Computed values

Calculations on a germanium-for-arsenic substitution in cubic AsGa with HSE06 yield a distance between Ge and its nearest neighbor Ga in the 0 charge state of 2.40 angstrom and an off-center distance of the Ge dopant, charge state 0 of 0.02 angstrom.